Calculated properties

Q: What does r2SCAN give for a neutral Cu-on-In antisite in Cu2In in Cmcm (36-atom cell)?
A: The electronic DOS in a window of about ±0.4 eV centered on the Fermi energy is 0.273 states/eV per atom.

Task: estimate the r²SCAN+D3(BJ) result for a sheet of ScIBr in P21/m (1 layer).
Answer: formation enthalpy -1.67 eV atom⁻¹

Q: What does r2SCAN give for Ga3Al10Zn2P6As9 in Cm, No. 8 (long dopant–dopant distance) (remark: doubtful)?
A: The pair association energy (negative favors association) is 0.004 eV.

Q: What does PBEsol give for CaFeNiSi2 in I-4m2, No. 119?
A: The C33 is 189.0 GPa, the C44 is 89.77 GPa, the VRH Poisson's ratio is 0.224, the polycrystalline longitudinal elastic wave velocity v_l is 6.985 km/s, the transverse elastic wave velocity in the polycrystal is 4.166 km/s and the θ_D from elastic constants is 560.4 K.

Task: estimate the PBEsol result for substitutional gold on the nickel site (AuNi) (site 7 of 7) in IrNi7GeSi7 in Pm, No. 6 (1-in-14 replacement).
Answer: electronic DOS in a window of about ±0.4 eV centered on the Fermi energy 0.281 states/eV per atom

Task: estimate the rMS-RPBEl result for a neutral missing copper atom (VCu) (site 1 of 2) in Cu2InAlS2Se2 in C2, No. 5 (32-atom supercell, elemental reference states) (remark: doubtful: it includes the strain energy of another functional's geometry).
Answer: ΔE_f 0.25 eV

Q: What does r2SCAN give for the (010) surface plane of VNiGe in P21/m, No. 11 (t_film = 10.1 Å)?
A: The mean distance to the closest neighbouring atom is 2.380 Å, the film thickness t from the outermost nuclear positions is 8.342 Å and the minimum nearest-neighbour distance is 2.332 Å.

Q: What does HSE06 give for the (100) surface plane of MgPdAu6 in I4/mmm, No. 139 (t_film = 10.0 Å)?
A: The work function φ is 4.70 eV.